O-vacancy defect with NH added, near the a-HfO$_{2}$/a-InGa$_{3}$Zn$_{2}$O$_{8}$ heterointerface, distance from interface 1 into the amorphous InGa$_{3}$Zn$_{2}$O$_{8}$: 0.7 Å by r2SCAN (remark: one site in one model; a nearby site is lower; a lower state of another sort isn't counted; a lower structure may be missing; the passivant doesn't stay bonded at the defect; the defect moves or rebonds away from this site; includes a wider rearrangement of the stack; not checked against measurements) → binding energy (positive if bound) relative to a free NH radical (Fermi level at the VBM of amorphous InGa3Zn2O8) 8.20 eV, binding energy (positive if bound) relative to a free NH radical (Fermi level at mid-gap of amorphous InGa3Zn2O8) 4.78 eV
O-vacancy defect with NH added, near the a-HfO$_{2}$/a-In$_{2}$O$_{3}$ heterointerface, distance from interface 1 into the amorphous HfO$_{2}$: 5.4 Å by HSE06 (remark: one site in one model; a nearby site is lower; a lower state of another sort isn't counted; a lower structure may be missing; the passivant doesn't stay bonded at the defect; includes a wider rearrangement of the stack; an unsure charge correction; its depth differs with its charge; not checked against measurements) → binding energy (positive if bound) relative to a free NH radical (Fermi level at the VBM of amorphous In2O3) 8.88 eV, binding energy (positive if bound) relative to a free NH radical (Fermi level at mid-gap of amorphous In2O3) 4.80 eV
an O vacancy with added NH near the interface of amorphous SiO2 on amorphous InGaZnO4 (model 2), 5.7 Å into the amorphous SiO2 from interface 2 by HISS (remark: one site in one model; a lower state of another sort isn't counted; not checked against measurements) → binding energy (positive if bound) relative to a free NH radical (Fermi level at the VBM of amorphous InGaZnO4) 1.06 eV, binding energy (positive if bound) relative to a free NH radical (Fermi level at mid-gap of amorphous InGaZnO4) 4.61 eV
O-vacancy defect with NH added, near the a-HfO$_{2}$/a-SiO$_{2}$ heterointerface, distance from interface 1 into the amorphous HfO$_{2}$: 0.3 Å by HSE06 (remark: one site in one model; includes a wider rearrangement of the stack; not checked against measurements) → binding energy (positive if bound) relative to a free NH radical (Fermi level at the CBM of amorphous HfO2) 7.87 eV
regular Si-Si bond with added NH near the interface of SiO2 on Si0.5Ge0.5(001) strained to Si, within Si$_{0.5}$Ge$_{0.5}$, 1.6 Å from interface no. 1 by r2SCAN (remark: one site in one model; a lower structure may be missing; not checked against measurements) → binding energy (positive if bound) relative to a free NH radical (charge 0 before and after) 4.86 eV, binding energy (positive if bound) relative to a free NH radical (Fermi level at the VBM of Si0.5Ge0.5) 4.86 eV, binding energy (positive if bound) relative to a free NH radical (Fermi level at mid-gap of Si0.5Ge0.5) 4.86 eV, binding energy (positive if bound) relative to a free NH radical (Fermi level at the CBM of Si0.5Ge0.5) 4.86 eV